formula; case; method; remark; result
aqueous cleavage of the Ge-Ge bond of GeH2(GeH3)-GeH3 (a cluster model of germanium) by acid hydrolysis with H3O⁺; 3 further explicit waters, etchant at 1 mol/L, an alternative to the lowest path found, dissociative path; PBE0-D3(BJ)/SMD//B3LYP-D4; "this method missed its lab check; rough, as a constrained structure stands in for a saddle; ωB97M-V's barriers for Ge and SiGe are far above those from measured etch rates"; largest free energy barrier at 25 °C measured from the reactants or any preceding minimum 191.0 kJ mol⁻¹
single gas-phase pair of neutral Rh and Pt atoms; ΔE = E_pair − ΣE_atom, lowest electronic state identified; scalar-relativistic CCSD(T); "not checked against measurements; lacks spin-orbit coupling, which matters here"; "energy relative to the separated atoms at R = 1.1 Å 156.3 eV; energy relative to the separated atoms at R = 1.2 Å 97.20 eV; energy relative to the separated atoms at R = 1.3 Å 60.76 eV; energy relative to the separated atoms at R = 1.4 Å 36.91 eV; energy relative to the separated atoms at R = 1.5 Å 21.72 eV; energy relative to the separated atoms at R = 1.6 Å 12.15 eV"
TiN(001)/m-HfO2(010)/TiN(001) stack with an interstitial H; separation of 1.7 Å from the electrode's top atomic plane facing interface 1, areal concentration 9.4×10¹³ cm⁻²; GGA-PBEsol; "one site in one model; includes another atom's leaving its site; includes a wider rearrangement of the stack; not checked against measurements"; formation energy with the electron reservoir at the electrode Fermi level and H2 molecules as the atomic reservoir -1.21 eV
CH3CHCH2* formation via H* + Pt(CH2CHCH2)* → CH3CHCH2* + Pt* on silicon-terminated PtSi(011) (axis convention b < a < c); -; optB88-vdW//rev-vdW-DF2; "the same calculation in rev-vdW-DF2 missed its lab check; the saddle is mainly another motion than the bond's breaking"; barrier height from the separately adsorbed reactants 1.47 eV